DFT results

Compound & Case & Method & Remark & Transition level above valence band of β-Ga2O3 (+2/+1) [eV] & Transition level below conduction band of β-Ga2O3 (+2/+1) [eV] & Transition level above valence band of amorphous Al2O3 (+2/+1) [eV] & Transition level below conduction band of amorphous Al2O3 (+2/+1) [eV] & Transition level above valence band of β-Ga2O3 (+2/0) [eV] & Transition level below conduction band of β-Ga2O3 (+2/0) [eV] \\
\hline
oxygen vacancy close to the interface between amorphous Al2O3 and (-201) β-Ga2O3 & site in the amorphous Al2O3 film, 5.4 Å off interface 2, CN = 3 (Al) & HSE06 & one site in one model; one charge is only metastable; not converged with the cell's size; a lower structure may be missing; this method missed its lab check & 4.79 & -0.59 & 4.07 & 1.37 & 4.30 & -0.10 \\